The (11-20) surface of Pd3Au2In2Sn [R3m] (6.6 Å film) was studied in r2SCAN (remark: doubtful), where its density of states within about 0.2 eV of the Fermi energy equals 0.506 states/eV per atom.